DFT results

Crystal, Space group, System, Functional, Remark, Result, experiment
orthorhombic TaNb3Bi4, "Pmm2, orthorhombic", +1% strain applied along the [001] axis, DFT-PBE, doubtful, average DOS within approximately ±0.2 eV of the Fermi level 0.313 states/eV per atom, -
eta-AuSn4, "Ccce, orthorhombic", "biaxially strained by +1.5% in the (010) plane, cell otherwise fixed", DFT (LDA), -, average DOS within approximately ±0.2 eV of the Fermi level 0.483 states/eV per atom, -
rhombohedral In2NP, "R3m, rhombohedral", -, PBE+D2, -, average DOS within approximately ±0.2 eV of the Fermi level 0.126 states/eV per atom, -
cubic AgCu2Ga, "F-43m, cubic", -, DFT-PBEsol, -, average DOS within approximately ±0.2 eV of the Fermi level 0.268 states/eV per atom; mean carrier speed at the Fermi energy 12.07 10⁵ m/s, -
trigonal HfMo3N4, "P-3m1, trigonal", -4.5% isotropic strain within the (0001) plane, r2SCAN+SOC, -, average DOS within approximately ±0.2 eV of the Fermi level 0.328 states/eV per atom, -
tetragonal MgZnS2, "P4/mmm, tetragonal", -, DFT-PBE, doubtful, average DOS within approximately ±0.2 eV of the Fermi level 0.041 states/eV per atom, -
hexagonal CaZn5, "P6/mmm, hexagonal", -, DFT-PBEsol, -, average DOS within approximately ±0.2 eV of the Fermi level 0.347 states/eV per atom; m.p. 974.1 K, "melting point = 680 °C, or 953 K (hexagonal)"
rhombohedral Ag3Cu3Sn2, "R3m, rhombohedral", -, DFT-PBE, -, average DOS within approximately ±0.2 eV of the Fermi level 0.228 states/eV per atom, -
trigonal Sn2SSe3, "P3m1, trigonal", -, r2SCAN+rVV10, -, average DOS within approximately ±0.2 eV of the Fermi level 0.331 states/eV per atom, -
rock salt hafnium(III) nitride, -, +1.2% isotropic strain within the (001) plane, WC, -, average DOS within approximately ±0.2 eV of the Fermi level 0.303 states/eV per atom; mean carrier speed at the Fermi energy 10.86 10⁵ m/s, -
cubic Mn6AlGaC2, "Fm-3m, cubic", -, DFT (LDA), -, average DOS within approximately ±0.2 eV of the Fermi level 0.803 states/eV per atom; near-EF spin polarization -29.41 %; max. atomic spin moment ms 1.189 μB, -
trigonal CoPtNi, "P3m1, trigonal", -, DFT-PBEsol, -, average DOS within approximately ±0.2 eV of the Fermi level 1.159 states/eV per atom; mean carrier speed at the Fermi energy 3.313 10⁵ m/s; near-EF spin polarization -70.03 %; max. atomic spin moment ms 1.800 μB, -
C15 ZrCo2, "Fd-3m, cubic", -, RPBE, -, average DOS within approximately ±0.2 eV of the Fermi level 1.248 states/eV per atom; near-EF spin polarization -33.06 %; max. atomic spin moment ms 0.601 μB, -
tetragonal Ti2TaNbRu4, "P4/mmm, tetragonal", -2% strain applied along the [110] axis, DFT-PBE, -, average DOS within approximately ±0.2 eV of the Fermi level 0.883 states/eV per atom; strain-induced change in total energy 4.066 meV atom⁻¹; uniaxial stress (tension positive) -4.239 GPa, -
CaSrHg2, Fm-3m, -, DFT (r2SCAN), -, average DOS within approximately ±0.2 eV of the Fermi level 0.582 states/eV per atom; mean carrier speed at the Fermi energy 7.354 10⁵ m/s, -
C16 Zr2Ni, I4/mcm, -, DFT-PBEsol, -, average DOS within approximately ±0.2 eV of the Fermi level 1.099 states/eV per atom, -
dhcp palladium, "P6_3/mmc, hexagonal", initially P63/mmc, DFT-PBEsol, -, average DOS within approximately ±0.2 eV of the Fermi level 2.142 states/eV per atom; mean carrier speed at the Fermi energy 2.377 10⁵ m/s; structural energy difference ΔE relative to the fcc phase 12.91 meV atom⁻¹, -
hexagonal Al2PCl, "P-6m2, hexagonal", -, vdW-DF-cx, -, average DOS within approximately ±0.2 eV of the Fermi level 0.285 states/eV per atom, -
tetragonal Si3C2Ge, "I-4m2, tetragonal", -, SCAN, -, average DOS within approximately ±0.2 eV of the Fermi level 0.192 states/eV per atom, -
Sr2ZrRuO6, I4/m, +0.5% uniaxial strain along [100], DFT-PBE, -, average DOS within approximately ±0.2 eV of the Fermi level 0.273 states/eV per atom; near-EF spin polarization -99.09 %; max. atomic spin moment ms 1.094 μB; strain-induced change in total energy 0.174 meV atom⁻¹; uniaxial stress (tension positive) 0.894 GPa, -
orthorhombic LiInOTe, "Pmm2, orthorhombic", +1.6% isotropic strain within the (001) plane, DFT-PBE, -, average DOS within approximately ±0.2 eV of the Fermi level 0.222 states/eV per atom; mean carrier speed at the Fermi energy 4.238 10⁵ m/s, -
PdTe2, P63/mmc, -, rev-vdW-DF2, -, average DOS within approximately ±0.2 eV of the Fermi level 0.490 states/eV per atom, -
TaVN2, P4/mmm, on the lattice of TaNbN2, WC, doubtful, average DOS within approximately ±0.2 eV of the Fermi level 0.805 states/eV per atom, -
InBAsSb, Pm, -, DFT-PBE, -, average DOS within approximately ±0.2 eV of the Fermi level 0.329 states/eV per atom, -
HfVSiGe, Pmm2, -, DFT-PBE, -, average DOS within approximately ±0.2 eV of the Fermi level 0.686 states/eV per atom, -
Ti3SSe5, -, nanosheet, DFT-PBE, -, average DOS within approximately ±0.2 eV of the Fermi level 0.228 states/eV per atom, -
tetragonal Ta2Ag, "I4/mcm, tetragonal", in the Ta2Ni lattice, WC, -, average DOS within approximately ±0.2 eV of the Fermi level 0.630 states/eV per atom, -
tetragonal Co2CuAl2, "I4/mmm, tetragonal", -, DFT-PBE, doubtful, average DOS within approximately ±0.2 eV of the Fermi level 0.776 states/eV per atom, -
PtNi2, I4/mmm, -, DFT-PBE, -, average DOS within approximately ±0.2 eV of the Fermi level 1.570 states/eV per atom; mean carrier speed at the Fermi energy 2.846 10⁵ m/s; near-EF spin polarization -70.32 %; max. atomic spin moment ms 0.708 μB, -
trigonal NbSi4C5, "P3m1, trigonal", -, DFT-PBEsol, -, average DOS within approximately ±0.2 eV of the Fermi level 0.242 states/eV per atom, -
FeNi, R-3m, -, DFT-PBEsol, -, average DOS within approximately ±0.2 eV of the Fermi level 0.846 states/eV per atom; mean carrier speed at the Fermi energy 3.618 10⁵ m/s; near-EF spin polarization -50.66 %; max. atomic spin moment ms 2.460 μB, "Fe0.5Ni0.5 (alloy, Fm-3m): ordered moment = 2.6 μB (for Fe, neutron diffraction and magnetometry)"
cubic elemental tantalum (Ta), "Im-3m, cubic", -, DFT (r2SCAN), -, average DOS within approximately ±0.2 eV of the Fermi level 1.265 states/eV per atom; mean carrier speed at the Fermi energy 6.128 10⁵ m/s, -